- substitutional I impurity at a lattice site 2.5 Å beneath the (110) surface of Cu: BEEF-vdW on rescaled rev-vdW-DF2 geometries (remark: the same calculation in rev-vdW-DF2 missed its lab check on pure metals; metastable, as a structure with a displaced host atom lies lower) formation energy of substitutional I on the Cu site relative to HI(g) − 1/2 H₂(g) and Cu(s) 2.34 eV, energy of segregation from the corresponding site 3.7 Å deep to this site (negative if favorable) -0.08 eV
- Si in place of one Ru atom 4.2 Å below the Al/Ru-terminated RuAl(110) surface: rev-vdW-DF2 (remark: this method missed its lab check on pure metals) reaction energy ΔE for host + Si(s) → Si-substituted host + Ru(s) 0.76 eV